Calculated properties

When AgFeP2O7 (P21/c) is calculated with r2SCAN+U, the incompressibility is 93 GPa.
We ran r2SCAN on Li7N2I (R3m) and found that its average Bader volume per Li atom is 3.6 Å3, its average Bader volume per N atom is 29.1 Å3 and its average Bader volume per I atom is 54.0 Å3.
We ran r2SCAN on Sr2Au4In2Al (I4/mmm) and found that its formation energy per atom is -0.6 eV per atom.
When CaIrIn (P-62m) is calculated with r2SCAN, the L* (CIELAB colour) is 82, the color coordinate a* is -2, the b* is 1 and the C* is 2.
When EuCr(PO4)2 (C2/c) is calculated with r2SCAN+U, the mean Bader charge on europium atoms is 2.14 e, the mean Bader charge on chromium atoms is 2.03 e, the mean Bader charge on phosphorus atoms is 3.88 e and the mean Bader charge on oxygen atoms is -1.49 e.
We ran r2SCAN+rVV10 on Cu3ZrTe4 (P-43m) (remark: metallic, and in good metals electrons carry most of the heat) and found that its B/G is 2.16, its longitudinal wave velocity is 3.06 km/s, its sound velocity v_T (shear mode) is 1.64 km/s, its mean sound velocity v_m is 1.83 km/s, its T_D is 183 K and its minimum lattice thermal conductivity is 0.40 W/(m K).
When TaCoZn2 (P4mm) is calculated with r2SCAN, the λ_dip (reflectance) is 480 nm and the reflectivity at the dip wavelength is 43 %.
We ran r2SCAN on Nb5Pd4As4 (I4/m) and found that its orbital-resolved DOS at E_F for Nb 4d (eV⁻¹ per Nb atom) is 0.72, its orbital-resolved DOS at E_F for Pd 4d (eV⁻¹ per Pd atom) is 0.25, its orbital-resolved DOS at E_F for As 4s (eV⁻¹ per As atom) is 0.015 and its orbital-resolved DOS at E_F for As 4p (eV⁻¹ per As atom) is 0.098.
We ran r2SCAN on Sr2AuGe (P21/m) and found that its bandwidth of hyperbolic dispersion is 0.10 eV and its average interband contribution to Im(ε) in the 800–2500 nm range is 13.
When Ag4Ga2Al3 (P3m1) is calculated with r2SCAN, the ε″ (interband, 0.5 eV) is 118, the ε″ (interband, 0.75 eV) is 115, the ε″ (interband, 1 eV) is 73, the ε″ (interband, 1.25 eV) is 45, the ε″ (interband, 1.5 eV) is 35 and the ε″ (interband, 2 eV) is 19.
We ran r2SCAN+U on MoP2O7 (Pa-3) and found that its net spin moment is 0.2 μ_B/atom.
When BaMnSn2F8 (P-1) is calculated with r2SCAN+U+rVV10, the incompressibility is 34 GPa.
We ran r2SCAN+rVV10 on C24H20Br2N2O4 (P-1) and found that its average Bader volume per C atom is 9.6 Å3, its average Bader volume per H atom is 6.5 Å3, its average Bader volume per O atom is 13.7 Å3, its average Bader volume per N atom is 14.3 Å3 and its average Bader volume per Br atom is 34.5 Å3.
When BaCu7Zn5 (Imm2) is calculated with r2SCAN, the ε″ (interband, 0.5 eV) is 92, the ε″ (interband, 0.75 eV) is 56, the ε″ (interband, 1 eV) is 48, the ε″ (interband, 1.25 eV) is 41, the ε″ (interband, 1.5 eV) is 27 and the ε″ (interband, 2 eV) is 12.
We ran r2SCAN+rVV10 on C10H5BrF6O3S (P-1) and found that its VB1–VB2 splitting is 0.14 eV.
We ran r2SCAN+rVV10 on Ba5Hf4S13 (I4/mmm) and found that its effective mass of electrons in the (001) plane is 0.19 m0.
When Y3MgAu4 (R-3m) is calculated with r2SCAN, the plasma frequency is 4.33 eV, the Fermi velocity v_F (rms) is 5.98 ×10⁵ m/s, the ρλ is 16.8 ×10⁻¹⁶ Ω m², the min. plasma freq. is 4.00 eV, the ħω_p (max) is 4.48 eV and the resistivity–mean free path product along the best axis is 15.6 ×10⁻¹⁶ Ω m².
We ran r2SCAN on ZrRhPdZn (F-43m) and found that its spectral reflectance R(λ) at 450 nm is 43 %, its spectral reflectance R(λ) at 550 nm is 41 %, its spectral reflectance R(λ) at 633 nm is 39 % and its spectral reflectance R(λ) at 650 nm is 41 %.
We ran r2SCAN on ScAgSi (Pnma) and found that its first-neighbor distance r(Ag–Si) is 2.55 Å and its first-neighbor distance r(Sc–Si) is 2.78 Å.
We ran r2SCAN on Ca2AlGeAs (P21/m) and found that its C44 is 28.2 GPa, its C55 is 34.4 GPa, its C66 is 28.9 GPa, its C15 is 2.5 GPa, its C25 is -2.1 GPa and its C35 is -6.6 GPa.
We ran r2SCAN+U on TlMn3O8 (C2/m) and found that its volume is 14 Å^3/atom.
We ran r2SCAN+rVV10 on CoTeBr (R3m) and found that its electron DOS effective mass is 2.8 m0, its effective density of states in the conduction band at room temperature is 1.2e+20 cm^-3, its energy separation between the two lowest conduction bands is 0.71 eV, its hole mass is 3.1 m0, its hole DOS mass m_dh is 13 m0 and its effective DOS N_v (T = 300 K) is 1.2e+21 cm^-3.
We ran r2SCAN on MoPd6Sn (P4/mmm) and found that its principal component of the electric field gradient at the molybdenum site is -1.25 ×10²¹ V/m², its EFG asymmetry (Mo) is 0.00, its Mo quadrupolar coupling magnitude is 0.666 MHz, its max. NQR freq. (Mo) is 0.200 MHz, its principal component of the electric field gradient at the tin site is -0.81 ×10²¹ V/m² and its EFG asymmetry (Sn) is 0.00.
When Ba3RhZn3 (C2/m) is calculated with r2SCAN, the average Bader volume per Ba atom is 32.1 Å3, the average Bader volume per Rh atom is 27.5 Å3 and the average Bader volume per Zn atom is 29.5 Å3.